CdAlSbSe (R3m), (11-20) surface by r2SCAN+rVV10 -> ionization energy 5.37 eV
Na4CdO3(1-10) (P-1, triclinic) by r2SCAN+rVV10 -> ionization energy 3.33 eV